When ScInO3 (R3c) is calculated with MACE-MPA-0 (machine-learned potential) (remark: without LO-TO splitting), the highest zone-center phonon is 606 cm-1. When TiSnS2Se2 (Pm) is calculated with PBE+D3(BJ) (remark: without LO-TO splitting), the highest zone-center phonon is 334 cm-1. When NiCuAl (P3m1) is calculated with MACE-MPA-0 (machine-learned potential) (remark: without LO-TO splitting), the highest zone-center phonon is 310 cm-1. We ran PET-MAD-S 1.6 (machine-learned potential) on InAlNSb (R3m) (remark: without LO-TO splitting) and found that its highest zone-center phonon is 683 cm-1. When ordered Cd0.5Zn0.5Br2 (C2/m) is calculated with PET-OMAD-S+D3(BJ) (machine-learned potential) (remark: without LO-TO splitting), the highest zone-center phonon is 183 cm-1. When GaAlAsSb (P3m1) is calculated with MACE-MPA-0 (machine-learned potential) (remark: without LO-TO splitting), the highest zone-center phonon is 334 cm-1. We ran DFT-PBE on Li3InGa (R3m) (remark: without LO-TO splitting) and found that its highest zone-center phonon is 361 cm-1. We ran PET-OMat-S (machine-learned potential) on CoPd2Ni (Pmmm) (remark: without LO-TO splitting) and found that its highest zone-center phonon is 227 cm-1. We ran PET-MAD-S 1.6 (machine-learned potential) on RePtS2Te2 (Imm2) (remark: without LO-TO splitting) and found that its highest zone-center phonon is 413 cm-1. We ran DFT (LDA) on Cd2Hg3ZnTe6 (Cm) (remark: without LO-TO splitting) and found that its highest zone-center phonon is 184 cm-1. When Sb4Se3Te3 (Pm) is calculated with MACE-MPA-0+D3(BJ) (machine-learned potential) (remark: without LO-TO splitting), the highest zone-center phonon is 187 cm-1. When In3P2As (I-4m2) is calculated with MACE-MPA-0 (machine-learned potential) (remark: without LO-TO splitting), the highest zone-center phonon is 313 cm-1. When Ta6CN5 (Amm2) is calculated with MACE-MPA-0 (machine-learned potential) (remark: without LO-TO splitting), the highest zone-center phonon is 506 cm-1. When CoNiGe2Si2 (R-3m) is calculated with PET-OMat-S (machine-learned potential) (remark: without LO-TO splitting), the highest zone-center phonon is 308 cm-1. We ran MEAM (force field) on Fe3CoNi2 (Pmmm) (remark: doubtful: it relaxed to a cell whose proportions differ from the given one's by over 8%; without LO-TO splitting) and found that its highest zone-center phonon is 272 cm-1. We ran PET-OMAD-S (machine-learned potential) on ordered Hg0.5Zn0.5Se (P3m1) (remark: without LO-TO splitting) and found that its highest zone-center phonon is 207 cm-1.